| crystal | case | method | remark | XPS chemical shift ΔE_b of the Zn 2p level relative to its mean in the defect-free film [eV] |
|---|---|---|---|---|
| amorphous InGaZnO4 of low density (5.53 g/cm³) | Zn atom (with a share of the trapped electrons; neighbours O at 1.97, 1.98 and 2.10 Å; nearest metal Ga at 2.34 Å; 3.58 Å from the defect) at interstitial H (charge -1; as a hydroxyl; nearest metals In at 2.5 Å, Ga at 2.6 Å, In at 2.8 Å, In at 2.8 Å and Zn at 2.9 Å) | HSE06 ΔSCF on r2SCAN geometries | not checked against measurements; a learned potential made the glass; it may ionize in a larger cell; metals trap two of the electrons, and in HSE06 such forms are almost never as stable as charge +1; without the cell's charged background, about 0.2 eV higher per unit of positive charge | -0.36 |